Computed values

crystal & space group & system & method & remark & formation energy [eV] \\
\hline
rhombohedral ordered In$_{0.5}$Ga$_{0.5}$P$_{0.25}$As$_{0.75}$ & R3m & neutral native As interstitial, 32-atom cell, from the pure elements & MACE-MPA-0 (machine-learned potential) & - & 2.1 \\
trigonal Zn$_2$BeS$_3$ & P3m1 & neutral native Be interstitial, 24-atom cell, from the pure elements & PBEsol & - & 3.4 \\
orthorhombic ScCsBr$_2$Cl & Cmmm & neutral vacancy on the Cs sublattice, under +2.25% of biaxial strain in the (110) plane, 30-atom cell, from the pure elements & PBEsol & - & 1.3 \\
tetragonal ordered W$_{0.5}$Mo$_{0.5}$Ge$_{0.5}$Si$_{1.5}$ & P4mm & neutral antisite W on the Ge sublattice, 24-atom cell, from the pure elements & PBEsol & - & 2.9 \\
Janus SnSSe & - & neutral antisite Sn on the Se sublattice, 27-atom cell, from the pure elements & PBE+D3(BJ) & - & 1.5 \\
tetragonal ordered CdS$_{0.5}$Se$_{0.5}$ & P$\bar{4}$m2 & neutral vacancy on the Se sublattice, 32-atom cell, from the pure elements & LDA & doubtful: it includes the strain energy of another functional's geometry & 3.8 \\
rhombohedral ScGa$_5$N$_6$ & R3 & neutral native N interstitial, 24-atom cell, from the pure elements & SevenNet-l3i5 (machine-learned potential) & - & 2.5 \\
orthorhombic BeBr$_2$ & Ibam & neutral vacancy on the Br sublattice, 30-atom cell, Be-rich & PET-OMat-S+D3(BJ) (machine-learned potential) & - & 2.3 \\
trigonal Al$_2$GaPAs$_2$ & P3m1 & neutral vacancy on the Ga sublattice, 24-atom cell, from the pure elements & r2SCAN & doubtful: it includes the strain energy of another functional's geometry & 4.0 \\
tetragonal ordered Ti$_3$In$_{0.5}$Al$_{0.5}$C & P4/mmm & neutral vacancy on the Ti sublattice (site 2 of 3), 30-atom cell, from the pure elements & LDA & doubtful: it includes the strain energy of another functional's geometry & 3.4 \\
trigonal Al$_6$Pt$_3$Ir & P3m1 & neutral vacancy on the Pt sublattice (site 2 of 3), 30-atom cell, from the pure elements & PBEsol & - & 2.9 \\
Ru3Sb & Pm-3m & neutral Ru vacancy, 32-atom cell, Sb-rich & MACE-MPA-0 (machine-learned potential) & - & 0.7 \\
tetragonal AlN & I4/mmm & neutral native N interstitial, under -2% of biaxial strain in the (001) plane, 32-atom cell, N-rich & LDA & doubtful: it includes the strain energy of another functional's geometry & 4.8 \\
Janus PtSSe & P3m1 & neutral vacancy on the Pt sublattice, 27-atom cell, from the pure elements & PBE+D3(BJ) & - & 2.4 \\
hexagonal Ge$_3$C & P6$_3$mc & neutral vacancy on the Ge sublattice (next to 1 C), 32-atom cell, Ge-rich & AM05 & doubtful: it includes the strain energy of another functional's geometry & -0.1 \\
willemite-II Si$_3$N$_4$ & - & neutral vacancy on the Si sublattice, 28-atom cell, Si-rich & LDA & doubtful: it includes the strain energy of another functional's geometry & 11.3 \\
trigonal GaCCl & P$\bar{3}$m1 & neutral H interstitial, 24-atom cell, from the pure elements & rev-vdW-DF2 & - & 0.5 \\
rhombohedral Ca$_2$NF & R$\bar{3}$m & neutral vacancy on the Ca sublattice, 28-atom cell, from the pure elements & PBE+D3(BJ) & doubtful: it includes the strain energy of another functional's geometry & 4.9 \\
tetragonal ordered PbZr$_{0.5}$Ti$_{0.5}$O$_3$ & P4mm & neutral vacancy on the Pb sublattice (site 1 of 2), 30-atom cell, from the pure elements & MACE-MPA-0 (machine-learned potential) & - & 3.5 \\
HfZrGe2O8 & I-4 & neutral Zr-on-Ge antisite (site 2 of 2), 24-atom cell, from the pure elements & SevenNet-0+D3(BJ) (machine-learned potential) & - & -4.1 \\
tetragonal ordered Hf$_{0.75}$Zr$_{0.25}$O$_2$ & I$\bar{4}$2m & neutral vacancy on the O sublattice (next to 2 Hf), 24-atom cell, from the pure elements & PBE & - & 6.1 \\
rhombohedral Sb$_2$Se$_2$Te & R$\bar{3}$m & neutral vacancy on the Te sublattice, 35-atom cell, from the pure elements & PET-MAD-S 1.6+D3(BJ) (machine-learned potential) & - & 1.4 \\
NbS$_2$ & - & neutral vacancy on the S sublattice in a sheet, 36-atom cell, S-rich & PBE & - & 1.6 \\
perovskite-type RbNbO3 & Amm2 & neutral O vacancy (next to 1 Nb), 30-atom cell, from the pure elements & BLYP & doubtful: it includes the strain energy of another functional's geometry & 4.8 \\
cubic ZrCd$_2$O$_4$ & Fd$\bar{3}$m & neutral vacancy on the Zr sublattice, 28-atom cell, from the pure elements & PBE & - & 14.4 \\
tetragonal Ti$_2$LaKO$_6$ & P4/mmm & neutral vacancy on the La sublattice, 40-atom cell, from the pure elements & PET-OMat-S (machine-learned potential) & - & 12.1 \\
Cu2InGaO4 & Pmma & neutral O vacancy (next to 1 Cu, 2 Ga and 1 In), 32-atom cell, from the pure elements & SevenNet-l3i5+D3(BJ) (machine-learned potential) & - & 3.8 \\
triclinic AlSb & P1 & neutral antisite Al on the Sb sublattice (site 1 of 5), 30-atom cell, Sb-rich & PBE & doubtful: it includes the strain energy of another functional's geometry & 0.1 \\
hexagonal CrMo$_3$N$_4$ & P$\bar{6}$m2 & neutral vacancy on the Cr sublattice, 32-atom cell, from the pure elements & r2SCAN & - & 1.2 \\
chalcopyrite MgSiN2 & I-42d & neutral Mg-on-Si antisite, 32-atom cell, from the pure elements & MACE-MPA-0 (machine-learned potential) & - & 5.1 \\
tetragonal ReSTe & I$\bar{4}$m2 & neutral vacancy on the Re sublattice, 24-atom cell, from the pure elements & PET-OMat-S (machine-learned potential) & - & 2.5 \\
trigonal Se & P3$_1$21 & neutral single vacancy, under -1% of biaxial strain in the (0001) plane, 27-atom cell, from the pure elements & r2SCAN & doubtful: it includes the strain energy of another functional's geometry & 1.1 \\